Computed values

1. α-cristobalite SiO$_{2}$(101) terminated by 4.9 non-geminal single silanol groups per nm², reaction O-SiH3* + NH3 → O-SiH2(NH2)* + H2 (co-reactant's ligand exchange; following O-H* + SiH3(NiPr2) → O-SiH3* + HNiPr2; the grafted Si is bonded to one O of the surface), 1.63 nm² cell: HSE06-D3(BJ)//r²SCAN+rVV10 (remark: r2SCAN+rVV10 missed its lab check on barriers; a higher saddle may lie on the way) activation barrier (from the adsorbed state) 1.27 eV, transition-state energy (relative to the separated reactants) 0.56 eV, reverse barrier (from the adsorbed products) 1.47 eV
2. bare ruthenium(0001), reaction PhNMe2 → C8H10N* + H* (by C-H scission; PhNMe2 = N,N-dimethylaniline), 1.01 nm² cell: optB88-vdW//r²SCAN+rVV10 (remark: r2SCAN+rVV10 missed its lab check on barriers) activation barrier (from the adsorbed state) 0.82 eV, transition-state energy (relative to the separated reactants) -2.04 eV
3. amorphous Si$_{3}$N$_{4}$ surface with 4.3 NH$_{2}$ nm⁻² and 4.3 NH nm⁻², reaction NH2* + ethanedithiol → C2H5S2* + NH3 (ethanedithiol = 1,2-ethanedithiol), 1.16 nm² cell: optB88-vdW//r²SCAN+rVV10 (remark: r2SCAN+rVV10 missed its lab check on barriers; a higher saddle may lie on the way; its edge-sharing tetrahedra may be unusually reactive; one patch of a glass that a learned potential made; the saddle covers only part of the step; the slab has a lower form) activation barrier (from the adsorbed state) 0.91 eV, transition-state energy (relative to the separated reactants) 0.02 eV
4. Si(100)-(2×1) with one OH and one H on each dimer, all OH on the same side of the dimer row, etch step (*Si)2(*SiH)Si(OH) + HCl(g) → (*Si)2(*SiH)SiCl + H2O(g) (HCl replacing OH), 1.18 nm² cell: HSE06-D3(BJ)//r²SCAN+rVV10 (remark: r2SCAN+rVV10 missed its lab check on barriers) activation barrier (from the adsorbed state) 0.58 eV, transition-state energy (relative to the separated reactants) 0.06 eV, reverse barrier (from the adsorbed products) 0.79 eV
5. hydroxylated ZrO$_{2}$($\bar{1}$11) in the monoclinic phase, with 4.5 bridging OH/nm², reaction Ru(EtCp)(NC4H4) → Ru(NC4H4)* + EtCp* (Ru(EtCp)(NC4H4) = (ethylcyclopentadienyl)(pyrrolyl)ruthenium), 1.33 nm² cell: HSE06-D3(BJ)//r²SCAN+rVV10 (remark: r2SCAN+rVV10 missed its lab check on barriers) activation barrier (from the adsorbed state) 3.06 eV, transition-state energy (relative to the separated reactants) 1.19 eV
6. clean Si(001)-(2×1), reaction SiH4(g) → SiH3* + H* (dissociative adsorption) at the two atoms of one dimer (bare Ge and bare Ge), 2.36 nm² cell: r²SCAN+rVV10 (remark: this method missed its lab check on barriers) activation barrier (from the adsorbed state) 0.55 eV, transition-state energy (relative to the separated reactants) 0.14 eV, reverse barrier 1.78 eV, overall barrier (largest rise from any state to a later one) 0.55 eV
7. bare molybdenum(110), reaction SiMe2(NMe2)2 → SiMe2(NMe2)* + NMe2* (SiMe2(NMe2)2 = bis(dimethylamino)dimethylsilane), 1.12 nm² cell: RPBE//r²SCAN+rVV10 (remark: r2SCAN+rVV10 missed its lab check on barriers; crowded by its periodic images) activation barrier (from the adsorbed state) 0.09 eV, transition-state energy (relative to the separated reactants) 0.93 eV
8. a-HfO$_{2}$ with a surface OH coverage of 6.7 per nm², reaction [C5H7O2]* + Hf(NEtMe)4 → NEtMe* + [C5H7O2]Hf(NEtMe)3* (Hf(NEtMe)4 = tetrakis(ethylmethylamido)hafnium) at a full inhibitor layer of acetylacetone (enol) (bound by Hacac + OH* → C5H7O2* + H2O; 3.3 per nm²), 1.19 nm² cell: rev-vdW-DF2//r²SCAN+rVV10 (remark: not checked against measurements; a higher saddle may lie on the way; an unconfirmed saddle; crowded by its periodic images; one patch of a glass that a learned potential made) activation barrier (from the adsorbed state) 2.59 eV